DFT results

Pt(001) coating on Hf-terminated SrHfO<sub>3</sub>(010)
functional: r2SCAN+rVV10
interlayer distance at the interface: 2.13 angstrom

CuAu(101) coating on baddeleyite-type HfO<sub>2</sub>(001)
functional: r2SCAN+rVV10
interlayer distance at the interface: 1.88 angstrom

Pd(111) on TiO2-ended BaTiO3(001) (cubic perovskite structure)
functional: r2SCAN+rVV10
interlayer distance at the interface: 2.21 angstrom

Au(111) coating on BaSO<sub>4</sub>(001)
functional: r2SCAN+rVV10
interlayer distance at the interface: 2.50 angstrom

Au(001) coating on WO<sub>3</sub>(001)
functional: r2SCAN+rVV10
interlayer distance at the interface: 1.90 angstrom

Sb(0001) coating on Mg<sub>2</sub>SiO<sub>4</sub>(100)
functional: r2SCAN+rVV10
interlayer distance at the interface: 2.55 angstrom

Ni(111) coating on La<sub>2</sub>SiO<sub>5</sub>(100)
functional: r2SCAN+rVV10
interlayer distance at the interface: 2.08 angstrom

Os(0001) coating on MgWO<sub>4</sub>(010)
functional: r2SCAN+rVV10
interlayer distance at the interface: 2.18 angstrom

Ir(001) coating on WO<sub>3</sub>(001)
functional: r2SCAN+rVV10
interlayer distance at the interface: 2.03 angstrom

Bi(0001) coating on BaO-terminated BaZrO<sub>3</sub>(001)
functional: r2SCAN+rVV10
interlayer distance at the interface: 2.87 angstrom

Ni(111) on Sc2Si2O7(110) (thortveitite structure)
functional: r2SCAN+rVV10
interlayer distance at the interface: 2.03 angstrom

CuAu(101) coating on β-gallia-type Al<sub>2</sub>O<sub>3</sub>(100)
functional: r2SCAN+rVV10
interlayer distance at the interface: 2.58 angstrom

Ta(110) on HfO2(−111) (baddeleyite structure)
functional: r2SCAN+rVV10
interlayer distance at the interface: 1.50 angstrom

Re(0001) coating on WO<sub>3</sub>(010)
functional: r2SCAN+rVV10
interlayer distance at the interface: 1.14 angstrom

Pt(001) coating on AlF<sub>3</sub>(01−12)
functional: r2SCAN+rVV10
interlayer distance at the interface: 2.36 angstrom

Ni(111) on Y2SiO5(001) (X2 oxyorthosilicate structure)
functional: r2SCAN+rVV10
interlayer distance at the interface: 2.00 angstrom